{"compound": "intermetallic MgScZn", "space_group": "P6̄2m, hexagonal", "method": "PET-OMat-S (machine-learned potential)", "B_0 [GPa]": 60}